Calculations on Sb$_2$SeI (P-3m1, trigonal) with TASK yield a computed E$_g$ of 0.00 eV.